Compound & Case & Theory & Remark & Number of contacts per unit area between film N and electrode Ti atoms [per nm²] & Shortest distance from a film nitrogen atom to an electrode titanium atom [angstrom] & Mean contact distance d(N_film–Ti_electrode) [angstrom] & Number of contacts per unit area between film Sc and electrode N atoms [per nm²] & Shortest distance from a film scandium atom to an electrode nitrogen atom [angstrom] & Mean contact distance d(Sc_film–N_electrode) [angstrom] \\
\hline
wurtzite Al$_{0.67}$Sc$_{0.33}$N(0001) thin film sandwiched between TiN(001) electrodes under short-circuit conditions & t = 8 cation layers, cation-ordered alloy (minority species in zigzag chains), TiN (B1) strained to lattice-match the film, abrupt monodomain model, P directed away from this interface & r2SCAN+rVV10 & not checked against measurements; the electrode is strained by up to 5.6% & 9.6 & 1.98 & 2.18 & 3.6 & 2.62 & 2.71 \\